[rev-vdW-DF2//r2SCAN+rVV10] bare AlN(0001)-2×2 surface with Al adatoms, reaction GaCl(g) → GaCl* (adsorption of a growth species), surface supercell of 1.00 nm² (remark: not checked against measurements; includes a rearrangement of the surface): E_ads (negative for exothermic adsorption) = -2.09 eV
[rev-vdW-DF2] AlCl₃ adsorbed on Ir(111)-(2×2)-O with 0.25 ML O in fcc hollows, intact molecule, surface coverage 0.98 nm^-2 (remark: not checked against measurements): E_ads (vs. ½ Al₂Cl₆) = -1.37 eV
[RPBE-D3//r2SCAN+rVV10] BH₃ adsorbed on single-layer MoS₂ without a substrate, intact molecule, surface coverage 0.72 nm^-2 (remark: not checked against measurements): E_ads (vs. ½ B₂H₆) = 0.20 eV
[r2SCAN+rVV10] AlMe3 adsorbed on α-quartz SiO2(0001) with 9.7 geminal silanols per nm², intact molecule, surface coverage 0.70 nm^-2 (remark: this method missed its lab check): adsorption energy referenced to half a gas-phase Al2Me6 dimer = -0.49 eV
[rev-vdW-DF2] AlMe2Cl adsorbed on bare Ti(0001), coverage 0.84 per nm², intact (remark: the same calculation in r2SCAN+rVV10 missed its lab check; the program warned about an electronic state; at best metastable, as a reacted form is lower in r2SCAN+rVV10): adsorption energy relative to ½ [AlMe2Cl]2 = -1.72 eV
[HSE06-D3//r2SCAN+rVV10] AlMe3 adsorbed on bare anatase TiO2(101), intact molecule, surface coverage 0.86 nm^-2 (remark: not checked against measurements): adsorption energy referenced to half a gas-phase Al2Me6 dimer = -1.28 eV
[HSE06-D3//r2SCAN+rVV10] AlMe3 adsorbed on fluorinated bixbyite In2O3(111), with 3.4 bridging F per nm², intact molecule, surface coverage 0.56 nm^-2 (remark: not checked against measurements; at best metastable, as a reacted form is lower in r2SCAN+rVV10): adsorption energy referenced to half a gas-phase Al2Me6 dimer = -1.57 eV
[BEEF-vdW on rescaled rev-vdW-DF2 geometries] Cl_ad on RuAl(100) (Al termination), Cl at its most stable site, 1.4 atoms/nm² (remark: the same calculation in rev-vdW-DF2 missed its lab check on pure metals): adsorption energy (Cl taken from gaseous HCl minus ½ H2, negative if exothermic) = -1.99 eV
[RPBE-D3//r2SCAN+rVV10] AlCl₃ on unpassivated amorphous HfO₂, intact molecule, surface coverage 0.84 nm^-2 (remark: not checked against measurements; one small patch, and a learned potential made the glass): E_ads (vs. ½ Al₂Cl₆) = -2.46 eV
[r2SCAN+rVV10] AlCl₃* on rutile GeO₂(110) fluorinated with 5.6 on-top and 5.6 bridging F per nm², intact molecule, surface coverage 0.93 nm^-2 (remark: not checked against measurements; the gap nearly closes, so it's sensitive to the cell and method; depends on the slab's thickness; at best metastable, as a reacted form is lower in r2SCAN+rVV10): E_ads (vs. ½ Al₂Cl₆) = -0.26 eV
[RPBE-D3(0) on r2SCAN+rVV10 geometries] one Kr atom on unsupported monolayer graphene containing a six-atom ring vacancy with substitutional N at its 6 edge sites (remark: r2SCAN+rVV10 missed its lab check on the few such cases measured): adsorption energy E_ads in the physisorbed state (negative when bound) = -0.150 eV
[HSE06-D3//r2SCAN+rVV10] AlCl₃/Ge(111)-(2×2) adatom/rest-atom reconstruction (bare), intact molecule, surface coverage 0.60 nm^-2 (remark: the same calculation in r2SCAN+rVV10 missed its lab check): E_ads (vs. ½ Al₂Cl₆) = -1.17 eV